According to r²SCAN, a (100)-oriented PtNiGeSi surface [Pmn2_1] (3.6 Å film) has an E_vac − EF of 4.97 eV.
At the DFT-LDA level, the (110) surface of ScGaAl2P4 [P4/mmm] (10.3 Å film) shows an E_vac − EF of 4.95 eV.